DFT results

crystal  space group  theory  E_form [eV atom⁻¹]
CeAl2PuO6  I-42m, tetragonal  r2SCAN+U  -3.60
La2NiMnO6  I4/m  PBE  -2.44